DFT results

r²SCAN run on amorphous InGaZnO4 of low density (5.53 g/cm³), O atom (bonded to 1 In, 2 Ga and 1 Zn; 3.48 Å from the defect) at an O vacancy holding two H (charge 0; as two H on metals; the missing O was bonded to 2 In and 1 Zn; nearest metals In at 2.0 Å, Zn at 2.1 Å, In at 2.1 Å, Zn at 3.6 Å and Zn at 3.6 Å) (remark: not checked against measurements; a learned potential made the glass; with the core hole its sign may differ) finished: initial-state O 1s binding-energy shift (relative to its element's mean in the defect-free film) = 0.33 eV, initial-state O 1s binding-energy shift (relative to the same atom without the defect) = -0.02 eV